Al2PAs in R3m by GGA-PBE -> incompressibility 75 GPa
Zn2Hg3SeTe4 in Imm2 by PET-MAD-S 1.6 (machine-learned potential) -> incompressibility 43 GPa